First-principles data

PET-OMat-S+D3(BJ) (machine-learned potential) run on InGaTe3 (010) in Cc, t_film = 19.2 Å finished: γ_surf = 0.40 J/m2
TASK run on CuInSiSe4 in I-4 finished: calculated largest energy gap near the Fermi level = 1.892 eV, calculated gap between the highest occupied and lowest unoccupied levels = 1.892 eV
LDA run on UPd2Ge2 in I4/mmm, (100) surface, 6.1 Å film (remark: not the ground state) finished: electronic density of states near the Fermi level (within about 0.2 eV) = 2.250 states/eV per atom, spin polarisation of the electronic states near the Fermi level = 72.88 %
LDA run on Sn5Ge3O8 in Pmm2, Sb substituting for Sn (site 4 of 5), 1 in every 10 substituted (remark: doubtful: it includes the strain energy of another functional's geometry) finished: substitution energy = 1.17 eV
r2SCAN run on Ga4B3P7 in Cm, neutral vacant P site (site 2 of 7), 42-atom supercell, elemental reference states finished: E_form = 3.27 eV
r2SCAN+rVV10 run on CrRh2 in P6_3/mmc finished: calculated band gap Eg = 0.00 eV
PBEsol run on In3Al2N2P3 in Imm2 finished: minimum optical phonon frequency ω_min at the Γ point (imaginary modes negative) = 53.41 cm-1
PBEsol run on Sc6Ag5Sn in Immm finished: electronic density of states near the Fermi level (within about 0.4 eV) = 1.001 states/eV per atom, arithmetic mean of the Voigt and Reuss shear moduli = 31.56 GPa, Young's modulus E in the Hill approximation = 84.74 GPa, νH = 0.342, vL (polycrystal) = 4.505 km/s, S-wave velocity of the polycrystalline material = 2.205 km/s
BLYP run on BaSrCl4 (11-20) in R-3m, t_film = 10.0 Å finished: IP = 6.03 eV
HSE06 run on gallium selenide (GaSe), 2D sheet finished: IP = 6.21 eV
HSE06 run on RbNdS2 (11-20) in R-3m, t_film = 4.1 Å finished: calculated band gap Eg = 3.64 eV
PBEsol run on Ca4CoNiO6 in C2/m finished: calculated band gap Eg = 0.00 eV
SevenNet-0 (machine-learned potential) run on Hf10Pd5Pt in Cm, far pair finished: pair interaction energy (negative = attractive) = -0.053 eV
r2SCAN run on Sr2Pt4Ga3As in C222, Ni substituting for Pt (site 1 of 3), 1 in 12 finished: substitution energy = 1.27 eV
PBEsol run on TiCrIrZn (110) in F-43m, t_film = 6.4 Å finished: total magnetic moment per atom = 0.69 Bohr magnetons per atom
r2SCAN+rVV10 run on MgZrNi2Bi2 in I-42d finished: ΔEf = -0.42 eV per atom
TM run on Ti10Sn7 in P-31m, Sc substituting for Ti (14-fold site), 1 in every 20 substituted (remark: doubtful: it includes the strain energy of another functional's geometry) finished: substitution energy = 0.03 eV
PBEsol run on Rh3CuZn2, (010)-oriented film, roughly 13 Å in thickness, corresponding to a {110} face of the cubic parent finished: a = 4.193 Å, b lattice parameter = 5.893 Å, mean nearest-neighbour (NN) spacing = 2.551 Å, separation of the outermost nuclei along the surface normal = 10.85 Å
r2SCAN+D3(BJ) run on FrSnTe3 in P-1, Bi substituting for Sn, 1 in every 6 substituted finished: substitution energy = 0.84 eV
HSE06 run on manganese tetraboride (MnB4) in Pnnm, (010) facet, t_film = 10.7 Å (remark: doubtful) finished: workfunction = 5.80 eV
r2SCAN run on MnFeCoPd (110) in P4mm, t_film = 5.8 Å finished: γ_surf = 1.82 J/m2
rev-vdW-DF2 run on Al2PbBr6 in R3 finished: C44 = 3.88 GPa, Γ-point frequency of the computational cell's topmost phonon branch = 464.4 cm-1, νH = 0.283, reciprocal of the direction-averaged inverse hole effective mass = 1.273 mₑ
MACE-MPA-0 (machine-learned potential) run on SnGe2Si2 in C2/m finished: Debye temperature from elastic constants = 310.9 K
HSE06 run on Mg2RhAl3 (10-10) in P6_3/mmc, t_film = 9.1 Å (remark: doubtful: it includes the strain energy of another functional's geometry) finished: γ_surf = 1.01 J/m2